Calculated properties

triclinic AsNbO<sub>4</sub> [P-1], neutral native Nb interstitial (Nb<sub>i</sub>), simulation box of 36 atoms | DD-r²SCANH (remark: doubtful) | computed largest energy gap near the Fermi level: 2.344 eV